DFT results

| Formula | Space group | Case | Theory | Result | experimental value |
|---|---|---|---|---|---|
| Rh2CdHg3 | Cmmm | -3% uniaxial strain along [010] | r²SCAN | unit-cell edge length a 4.268 Å; unit-cell parameter b 12.49 Å; lattice parameter c 4.018 Å; volumetric mass density 14.26 g cm⁻³; mean nearest-neighbour (NN) spacing 2.831 Å; minimum first-shell coordination distance d_min of Cd 2.899 Å | - |
| AgSeO3 | P-1 | - | rVV10 | unit-cell edge length a 3.817 Å; unit-cell parameter b 5.925 Å; lattice parameter c 7.819 Å; volumetric mass density 4.709 g cm⁻³; mean nearest-neighbour (NN) spacing 1.837 Å | - |
| ZrS2 | R-3m | - | r2SCAN+D3(BJ) | unit-cell edge length a 3.675 Å; lattice parameter c 17.90 Å; volumetric mass density 3.695 g cm⁻³; mean nearest-neighbour (NN) spacing 2.563 Å | ZrS2 (phase not stated): density 3.87 g/cm³ (hexagonal) |
| lead metatantalate | P4/mmm | - | r²SCAN | unit-cell edge length a 3.945 Å; lattice parameter c 8.009 Å; volumetric mass density 8.859 g cm⁻³; mean nearest-neighbour (NN) spacing 2.054 Å; minimum first-shell coordination distance d_min of Pb 2.748 Å; longest Pb bond length in the first coordination shell 2.790 Å | - |
| Mg3Zr2 | R-3m | +2% (0001) biaxial strain | r²SCAN | unit-cell edge length a 3.291 Å; lattice parameter c 38.55 Å; volumetric mass density 3.518 g cm⁻³; mean nearest-neighbour (NN) spacing 3.153 Å; minimum first-shell coordination distance d_min of Mg 3.203 Å; longest Mg bond length in the first coordination shell 3.291 Å | - |
| Ba2Ir2CoRhB4 | C222 | - | r²SCAN | unit-cell edge length a 5.454 Å; unit-cell parameter b 11.47 Å; lattice parameter c 5.453 Å; volumetric mass density 8.413 g cm⁻³; mean nearest-neighbour (NN) spacing 2.321 Å | - |
| Ti3MoNi2 | P4/mmm | - | r²SCAN | unit-cell edge length a 3.109 Å; lattice parameter c 8.791 Å; volumetric mass density 6.977 g cm⁻³; mean nearest-neighbour (NN) spacing 2.621 Å; average distance between Ni and its 14 nearest neighbours 2.803 Å | - |
| NiB | C2/m | - | r²SCAN | unit-cell edge length a 4.771 Å; unit-cell parameter b 2.756 Å; lattice parameter c 5.533 Å; volumetric mass density 6.627 g cm⁻³; mean nearest-neighbour (NN) spacing 1.894 Å; average distance between Ni and its 4 nearest neighbours 2.000 Å | NiB (CrB type, Cmcm): density 7.13 g/cm³ |
| ordered Cd0.6Hg0.4Se0.6Te0.4 | Cm | - | GGA-PBEsol | unit-cell edge length a 22.98 Å; unit-cell parameter b 4.431 Å; lattice parameter c 6.245 Å; volumetric mass density 6.675 g cm⁻³; mean nearest-neighbour (NN) spacing 2.673 Å; angle β between the conventional lattice vectors a and c 105.7 degrees | - |
| germanium ditelluride | Fdd2 | -1.5% (001) biaxial strain | r²SCAN | unit-cell edge length a 13.37 Å; unit-cell parameter b 25.56 Å; lattice parameter c 7.939 Å; volumetric mass density 4.814 g cm⁻³; mean nearest-neighbour (NN) spacing 2.589 Å; minimum first-shell coordination distance d_min of Ge 2.582 Å | - |
| W3Ag | Immm | - | r²SCAN | unit-cell edge length a 3.301 Å; unit-cell parameter b 4.460 Å; lattice parameter c 8.788 Å; volumetric mass density 16.93 g cm⁻³; mean nearest-neighbour (NN) spacing 2.684 Å | - |
| AlB7N8 | P3m1 | +0.5% biaxial strain in the (0001) plane | r²SCAN | unit-cell edge length a 2.633 Å; lattice parameter c 17.35 Å; volumetric mass density 3.423 g cm⁻³; mean nearest-neighbour (NN) spacing 1.574 Å; minimum first-shell coordination distance d_min of B 1.532 Å; longest B bond length in the first coordination shell 1.611 Å | - |
| Sc4InGaN6 | P2/m | - | HSE | unit-cell edge length a 5.509 Å; unit-cell parameter b 3.179 Å; lattice parameter c 7.665 Å; volumetric mass density 5.546 g cm⁻³; mean nearest-neighbour (NN) spacing 2.212 Å; angle β between the conventional lattice vectors a and c 90.05 degrees | - |
| Ta3Hg | Pm-3n | - | GGA-PBEsol | unit-cell edge length a 5.233 Å; volumetric mass density 17.23 g cm⁻³; mean nearest-neighbour (NN) spacing 2.694 Å | - |
| Al3As2Sb | I-4m2 | - | r²SCAN | unit-cell edge length a 4.136 Å; lattice parameter c 17.51 Å; volumetric mass density 3.908 g cm⁻³; mean nearest-neighbour (NN) spacing 2.509 Å; minimum first-shell coordination distance d_min of Sb 2.626 Å; longest Sb bond length in the first coordination shell 2.626 Å | - |
| ordered HgS0.2Se0.2Te0.6 | R3m | -1% axial strain in the [0001] direction | r²SCAN | unit-cell edge length a 4.521 Å; lattice parameter c 54.63 Å; volumetric mass density 7.710 g cm⁻³; mean nearest-neighbour (NN) spacing 2.707 Å; minimum first-shell coordination distance d_min of S 2.553 Å; longest S bond length in the first coordination shell 2.689 Å | - |